Simulation summary

crystal & space group & case & functional & result \\
\hline
BaPdSi & P2$_{1}$3 & hole transport & HSE06 with spin–orbit coupling & 300 K Seebeck coefficient when doped to 1e+18 carriers per cubic centimeter 8 μV/K; 300 K Seebeck coefficient when doped to 1e+19 carriers per cubic centimeter 8 μV/K; 300 K Seebeck coefficient when doped to 1e+20 carriers per cubic centimeter 8 μV/K; 300 K Seebeck coefficient when doped to 1e+21 carriers per cubic centimeter 9 μV/K \\
In$_{2}$ZrS$_{3}$ & P2$_{1}$/m & - & r2SCAN+rVV10 & avg. on-site spring constant k of In 33 N/m; avg. on-site spring constant k of Zr 157 N/m; avg. on-site spring constant k of S 102 N/m \\
NiPdS$_{4}$ & C2/c & at 300 kelvin & r2SCAN+rVV10 & median group velocity of heat-carrying phonons along the direction of lowest thermal conductivity 1.5 km/s; τ$_{median}$ of heat carriers along the axis of smallest κ 28 ps \\
Hf$_{2}$GaSb$_{3}$ & P-4m2 & - & PBEsol with spin–orbit coupling & temperature coefficient of resistance (TCR) at 300 K 0.35 % per K; ρ(77 K) 6.1 μΩ cm; lowest 8 nm nanowire resistivity among the three axes at 300 K 47 μΩ cm; current-weighted electron mean free path at 300 K 7.2 nm; Drude scattering time τ at 300 K 9.8 fs; electron thermal conductivity k$_{e}$ at 300 K (WF law) 22 W/(m·K) \\